Calculated properties

Ti3ZnAl6 (Cmmm)
functional: r²SCAN
shear modulus: 86 GPa
Young's modulus: 208 GPa